Simulation summary

Hf2Mo3Al4 [Fmmm] | r²SCAN | resistivity times mean free path along worst axis: 19.9 ×10⁻¹⁶ Ω m²
monoclinic TiPd2CuAu [P2_1/m, no. 11] | r²SCAN | resistivity times mean free path along worst axis: 20.0 ×10⁻¹⁶ Ω m²